Computed values

According to DLPNO-CCSD(T)/CBS//B3LYP-D4 plus ωB97M-V/SMD solvation, Si–H oxidation in Si(SiH$_{3}$)$_{3}$–H (Si model cluster) by ClO⁻(aq) (multistep oxidation in 1 M etchant with 3 extra explicit solvent waters) (remark: this method missed its lab check; the change with temperature is unreliable) has a log10 of the Eyring rate constant per bond (s⁻¹) at 80 °C and 1 M etchant of -2.3.
According to DLPNO-CCSD(T)/CBS//B3LYP-D4 plus ωB97M-V/SMD solvation, the aqueous cleavage of the Si-N bond of Si(NH2)(OH)2-NH2 (a cluster model of silicon nitride) by OH⁻ (3 further explicit waters, etchant at 1 mol/L, associative path) (remark: this method missed its lab check; the change with temperature is unreliable; ωB97M-V's Si-N barriers are far below those from measured etch rates) has a log10 of the Eyring rate constant per bond (s⁻¹) at 80 °C and 1 M etchant of 3.7.
At the ωB97M-V/C-PCM//B3LYP-D4 level, H₃O⁺-assisted hydrolysis of the Nb–N bond of NbO(OH)₂-NHNbO(OH)₂ (a model cluster for the oxidized niobium nitride surface) in water (3 additional explicit water molecules, 1 M etchant, hydrolysis) (remark: this method missed its lab check; the change with temperature is unreliable; rough, as its top isn't a saddle; the metal has fewer neighbors than in many solids, so may react far more easily than its film; the metal may hold too few waters; ωB97M-V's barriers on metals are below measured ones; forms with a further bridge, which can be much lower, were left out) shows a log10 of the Eyring rate constant per bond (s⁻¹) at 80 °C and 1 M etchant of 7.3 and a log10 of the Eyring rate constant per bond (s⁻¹) at 160 °C and 1 M etchant of 8.6.
At the ωB97M-V/C-PCM//B3LYP-D4 level, the aqueous cleavage of the Ge-Si bond of GeH-Si at a corner of a ten-atom cage cut from silicon and capped with H, as on a (111) face, with Si elsewhere (a cluster model of SiGe) by HF (1 M etchant, +3 explicit H2O, direct reaction, no adduct formed) (remark: this method missed its lab check; the change with temperature is unreliable; ωB97M-V's barriers for Ge and SiGe are far above those from measured etch rates) shows a log10 of the Eyring rate constant per bond (s⁻¹) at 80 °C and 1 M etchant of -18.5.